Q: What does PBE give for neutral V(Se) in rhombohedral ordered PbS₀.₅Se₀.₅ [R3̄m] (28-atom cell)?
A: The average outward movement of the atoms coordinating the defect site is -0.074 Å and the displacement d_max of the most displaced host atom is 0.079 Å.

Task: estimate the PBEsol result for a neutral Sr-on-Sn antisite in SrSnO3 [Imma] (30-atom cell).
Answer: average outward movement of the atoms coordinating the defect site 0.195 Å and displacement d_max of the most displaced host atom 0.230 Å

Task: estimate the r2SCAN result for neutral Sn(Li) in cubic LiPd₂Sn [Fm3̄m] (32-atom cell).
Answer: average outward movement of the atoms coordinating the defect site -0.016 Å and displacement d_max of the most displaced host atom 0.098 Å

Q: What does r2SCAN give for neutral Ti(Zr) (site 2 of 2) in monoclinic HfZr₂Ti₂N₅ [Cm] (30-atom cell)?
A: The average outward movement of the atoms coordinating the defect site is -0.047 Å and the displacement d_max of the most displaced host atom is 0.061 Å.

Task: estimate the PBE result for neutral antisite vanadium on the hafnium sublattice in monoclinic Hf₂TiVO₈ [P2/m] (24-atom cell).
Answer: average outward movement of the atoms coordinating the defect site -0.093 Å and displacement d_max of the most displaced host atom 0.200 Å

Task: estimate the PBE result for a neutral N vacancy (next to 3 Si) in Ge3Si3N8 [R3] (28-atom cell).
Answer: average outward movement of the atoms coordinating the defect site 0.014 Å and displacement d_max of the most displaced host atom 0.122 Å

Task: estimate the PBEsol result for neutral In(Cd) in defect chalcopyrite cadmium indium telluride (35-atom cell).
Answer: average outward movement of the atoms coordinating the defect site 0.023 Å and displacement d_max of the most displaced host atom 0.043 Å

Task: estimate the PBEsol result for a neutral Ta vacancy (next to 4 As and 2 P) in Ta2AsP [Imm2] (36-atom cell).
Answer: average outward movement of the atoms coordinating the defect site -0.077 Å and displacement d_max of the most displaced host atom 0.095 Å

Q: What does PBEsol give for neutral Nb(Ti) in monoclinic TiNb₂MoN₄ [P2/m] (32-atom cell)?
A: The average outward movement of the atoms coordinating the defect site is 0.030 Å and the displacement d_max of the most displaced host atom is 0.034 Å.

Q: What does PBE give for neutral V(Ta) in trigonal TaWMoN₃ [P3m1] (24-atom cell)?
A: The average outward movement of the atoms coordinating the defect site is 0.077 Å and the displacement d_max of the most displaced host atom is 0.102 Å.

Q: What does PBE give for neutral Al(Sc) (site 1 of 2) in rhombohedral ordered Sc₀.₈Al₀.₂N [R3̄m] (40-atom cell)?
A: The average outward movement of the atoms coordinating the defect site is -0.074 Å and the displacement d_max of the most displaced host atom is 0.095 Å.

Task: estimate the LDA result for neutral V(O) (site 1 of 4) in monoclinic ordered Ge₀.₅Si₀.₅O₂ [Pc] (24-atom cell).
Answer: average outward movement of the atoms coordinating the defect site -0.265 Å and displacement d_max of the most displaced host atom 0.709 Å